Within r2SCAN meta-GGA, Sr₃ZnIrO₆ (C2/c) is found to have a dNN(Ir–O) of 1.99 Å, a dNN(Zn–O) of 2.07 Å and a dNN(Sr–O) of 2.45 Å.
Within r²SCAN+rVV10, Ni(SCN)₂ (C2/m) is found to have a net spin moment of 0.00 μ_B/atom.
Electron carriers in Bi₄Ti₃O₁₂ (I4/mmm) was studied in r²SCAN + SOC, where its Seebeck coefficient at 600 K and a carrier concentration of 1e+18 cm⁻³ equals -522 μV K⁻¹, its Seebeck coefficient at 600 K and a carrier concentration of 1e+19 cm⁻³ equals -326 μV K⁻¹, its Seebeck coefficient at 600 K and a carrier concentration of 1e+20 cm⁻³ equals -152 μV K⁻¹ and its Seebeck coefficient at 600 K and a carrier concentration of 1e+21 cm⁻³ equals -82 μV K⁻¹.
Within r2SCAN meta-GGA, Y₂ScInS₆ (R3) (at 300 kelvin) is found to have a lattice component of thermal conductivity (κl) of 2.4 W/(m K), a lattice thermal conductivity without isotope scattering of 2.4 W/(m K), a lattice thermal conductivity of a polycrystal with 100 nm grains of 1.6 W/(m K), a lattice thermal diffusivity αL of 1.5 mm²/s, a volumetric heat capacity at constant volume of 1.62 MJ/(m³ K) and an anharmonic linewidth/frequency (heat-capacity-weighted, %) of 2.7.